Simulation summary

CsVF4 (010) [P2/c, No. 13], Cs-terminated, with Cs and 4 F beneath by r2SCAN+U -> calculated gap at face 1.86 eV
Ba2UO2(PO4)2 (001) [C2/m, No. 12], O-terminated, with O and Ba beneath by DFT-r2SCAN -> calculated gap at face 2.38 eV
BaGa2Se4 (010) [Cccm, No. 66], terminated by half a layer of Ba, with Se beneath by r2SCAN+rVV10 -> calculated gap at face 2.21 eV
AgZn2AlSe4 (001) [I-42m, No. 121], terminated by half a layer of Zn, with 2 Se beneath by DFT-r2SCAN -> calculated gap at face 1.66 eV
Sr5CaO6 [C2/m], (111) surface, ending in Sr2O2 over SrCaO2 by DFT-r2SCAN -> calculated gap at face 2.78 eV
CaTi2O4-type MgCr2O4 (131), terminated by half a layer of O, with half a layer of MgO, half a layer of Cr2O, half a layer of MgO, half a layer of O and O beneath by r2SCAN+U -> calculated gap at face 1.55 eV
Cu2ZnGeTeS3 [Cm], (010) surface, ending in S over Cu by DFT-r2SCAN -> calculated gap at face 0.44 eV
La2Mn2O3Se2 (101) [I4/mmm, No. 139], terminated by half a layer of MnO, with La beneath by DFT-r2SCAN -> calculated gap at face 1.16 eV